When Sc2ZrTiCu8 (space group I4/mmm) (in the unit cell of Sc2ZrTiAg8) is calculated with HSE06 hybrid DFT, the magnetic moment is 0.1 μ_B/atom. When AuCu4Sn (space group F-43m) is calculated with HSE06 hybrid DFT, the N(E) within ~0.2 eV of E_F is 0.312 states/eV per atom. When trigonal BaSi2 (-2.4% uniaxial deformation along [11-20], cell otherwise fixed) is calculated with DFT (PBEsol), the N(E) within ~0.2 eV of E_F is 0.358 states/eV per atom, the average electron speed at the Fermi level is 5.953 10⁵ m/s, the direction-averaged Drude plasma frequency is 4.075 eV, the directionally averaged resistivity–mean free path product is 20.55 10⁻¹⁶ Ω m², the strain energy per atom is 5.905 meV per atom and the σ_uniaxial (tensile > 0) is -3.289 GPa. We ran r2SCAN meta-GGA on ScPdNi4 (space group F-43m) (uniaxial strain ∥ [110]: +3%) and found that its volume is 13 A^3/atom.